DFT results

[r2SCAN] amorphous InGaZnO4 of low density (5.24 g/cm³), O atom (bonded to 1 In and 2 Ga; 3.46 Å from the defect) at interstitial H (charge +1; as a hydroxyl; nearest metals Ga at 2.5 Å, Zn at 2.7 Å, In at 2.9 Å, Ga at 3.0 Å and In at 3.0 Å) (remark: not checked against measurements; a learned potential made the glass; without the cell's charged background, about 0.2 eV higher per unit of positive charge; with the core hole its sign may differ): O 1s binding energy shift in the initial-state approximation, relative to the O mean in the pristine film = 0.29 eV, initial-state chemical shift of the O 1s XPS binding energy from the same atom's defect-free value = 0.35 eV